Computed values

r2SCAN+rVV10 gives trigonal Pt₃TeSSe₄ (P3, trigonal) a lattice constant a of 6.500 Å and a c of 5.348 Å.